DFT results

| formula | space group | functional | static dielectric constant |
|---|---|---|---|
| MgGaON | Pca21 | r²SCAN | 7.8 |
| monoclinic VSrF₅ | C2/c, No. 15 | r²SCAN+U and HSE06 | 5.9 |
| tetragonal PdNd₂BaO₅ | P4/mbm, No. 127 | r²SCAN | 23.7 |
| rhombohedral MnTe₆O₁₃ | R3̄, No. 148 | r²SCAN+U and HSE06 | 25.4 |
| monoclinic VSnCa₂O₆ | P2₁/c, No. 14 | r²SCAN+U and HSE06 | 24.4 |
| triclinic ZrCaGeO₅ | P1̄, No. 2 | r²SCAN | 16.0 |
| rhombohedral AgYTeS | R3̄m, No. 166 | r²SCAN and r²SCAN+rVV10 | 16.5 |
| tetragonal VTaZrO₆ | P4₂nm, No. 102 | r²SCAN+U and HSE06 | 36.4 |